Relaxed structures from a DFT study of B on Ga's site next to Sc on Ga's site in GaN (P63mc)

They can include metastable forms, forms that only their symmetry keeps from distorting, and reference structures, such as a clean host or a free molecule. Many lattices were held, and may come from another functional. Learned potentials proposed many of the starting structures, and made any amorphous part.

A supercell with the defect (1 B, 76 Ga, 78 N and 1 Sc atoms, charge +1, net moment 1 μB), relaxed in HSE06:
156
Lattice="11.1438 -2.7574 5.1846 -1.592 -8.2721 10.3692 6.3679 -5.5148 -10.3692" pbc="T T T"
N 7.967 -6.475 -8.435
Ga 6.367 -7.373 -7.78
N 6.363 -7.351 -5.826
N 9.562 -7.363 -5.821
N 12.744 -7.346 -5.825
N 4.701 -4.64 -5.849
Ga 6.362 -9.19 -5.185
Ga 9.55 -9.192 -5.173
Ga 4.757 -6.46 -5.177
Ga 7.969 -6.457 -5.179
Ga 11.151 -6.434 -5.186
N 6.361 -9.193 -3.229
N 9.541 -9.193 -3.216
N 12.735 -9.189 -3.227
N 15.91 -9.235 -3.247
N 4.767 -6.44 -3.222
N 7.952 -6.438 -3.226
N 11.144 -6.432 -3.233
N 3.18 -3.683 -3.235
N 6.375 -3.659 -3.242
Ga 4.774 -10.121 -2.607
Ga 7.944 -10.103 -2.57
Ga 11.137 -10.103 -2.581
Ga 14.31 -10.133 -2.586
Ga 6.359 -7.361 -2.581
Ga 9.549 -7.35 -2.589
Ga 15.841 -7.421 -2.593
Ga 12.727 -7.349 -2.592
Ga 4.783 -4.593 -2.604
Ga 7.965 -4.594 -2.602
N 6.378 -12.886 -0.652
N 3.197 -1.843 -0.659
N 4.778 -10.146 -0.647
N 7.919 -10.1 -0.597
N 11.124 -10.11 -0.626
N 14.309 -10.127 -0.634
N 3.192 -7.372 -0.614
N 6.354 -7.374 -0.614
N 9.541 -7.357 -0.636
N 12.713 -7.357 -0.64
N 4.78 -4.593 -0.649
N 7.959 -4.602 -0.646
N 11.152 -4.598 -0.643
Ga 4.779 -11.977 -0.053
Ga 7.959 -11.953 -0.011
Ga 11.144 -11.953 0
Ga 14.32 -11.961 -0.001
Ga 3.25 -9.205 0.042
Ga 6.308 -9.206 0.042
Ga 9.528 -9.192 0.011
Ga 12.723 -9.197 0.006
Ga 4.774 -6.42 -0.003
Ga 7.951 -6.439 -0.009
Ga 11.129 -6.437 -0.001
Ga 14.293 -6.447 0.003
Ga 3.189 -3.678 -0.012
Ga 6.371 -3.674 -0.011
Ga 9.552 -3.68 -0.015
Ga 1.6 -0.939 -0.023
N 4.778 -12.229 1.892
N 7.962 -11.942 1.945
N 1.605 -6.451 1.95
N 7.944 -6.45 1.948
N 3.185 -3.68 1.944
N 6.373 -3.666 1.946
N 9.551 -3.687 1.94
N 9.549 -14.7 1.955
N 14.33 -11.951 1.956
N 11.152 -11.949 1.959
N 9.475 -9.202 1.968
N 12.715 -9.199 1.963
N 4.776 -6.399 1.952
N 11.132 -6.447 1.953
N 3.447 -9.235 2.054
N 6.109 -9.238 2.054
Ga 6.451 -12.934 2.589
Ga 9.567 -12.862 2.595
Ga 12.75 -12.86 2.611
Ga 7.869 -10.122 2.612
Ga 11.109 -10.111 2.592
Ga 14.317 -10.118 2.603
Ga 9.539 -7.36 2.596
Ga 12.729 -7.359 2.593
Ga 3.203 -7.299 2.606
Ga 6.349 -7.302 2.605
Ga 1.596 -4.597 2.589
Ga 4.781 -4.566 2.594
Ga 7.957 -4.595 2.582
Ga 11.144 -4.605 2.58
Ga 3.197 -1.855 2.595
Ga 6.372 -1.83 2.589
B 4.777 -9.537 2.737
N 4.777 -9.865 4.19
N 14.324 -15.641 4.532
N 6.451 -12.909 4.519
N 9.591 -12.864 4.55
N 1.611 -10.113 4.549
N 11.141 -10.112 4.547
N 9.55 -7.356 4.547
N 12.741 -7.36 4.546
N 3.173 -7.297 4.547
N 6.378 -7.303 4.544
N 1.588 -4.582 4.543
N 4.779 -4.577 4.548
N 7.96 -4.591 4.536
N 11.147 -4.607 4.535
N 12.784 -12.855 4.584
N 7.947 -10.113 4.55
Sc 4.779 -11.848 5.039
Ga 3.169 -9.127 5.136
Ga 6.386 -9.132 5.136
Ga 12.744 -14.706 5.176
Ga 8.004 -11.96 5.191
Ga 11.179 -11.947 5.195
Ga 9.554 -9.192 5.183
Ga 12.738 -9.198 5.177
Ga 1.574 -6.406 5.195
Ga 4.778 -6.401 5.195
Ga 7.976 -6.415 5.188
Ga 11.148 -6.443 5.18
Ga 6.374 -3.667 5.186
Ga 9.555 -3.69 5.167
N 12.741 -14.698 7.131
N 7.987 -11.956 7.138
N 3.203 -9.192 7.09
N 6.354 -9.199 7.09
N 9.558 -9.204 7.136
N 11.145 -6.451 7.135
N 1.59 -6.426 7.147
N 4.777 -6.426 7.141
N 7.959 -6.448 7.138
N 11.225 -11.958 7.151
Ga 9.591 -12.87 7.776
Ga 12.832 -12.878 7.796
Ga 1.603 -10.114 7.754
Ga 4.777 -10.106 7.786
Ga 7.957 -10.114 7.76
Ga 11.154 -10.117 7.781
Ga 0.003 -7.363 7.762
Ga 3.186 -7.35 7.767
Ga 6.363 -7.359 7.767
Ga 9.553 -7.364 7.777
N 4.776 -10.103 9.73
N 7.951 -10.111 9.717
N 11.146 -10.109 9.732
N 3.182 -7.354 9.723
N 6.362 -7.36 9.721
N 9.549 -7.357 9.731
Ga 11.146 -11.949 10.362
Ga 3.183 -9.189 10.369
Ga 6.368 -9.189 10.373
Ga 9.546 -9.197 10.361
N 11.149 -11.958 12.313
N 6.37 -9.181 12.328
N 9.55 -9.203 12.317
Ga 7.955 -10.121 12.946
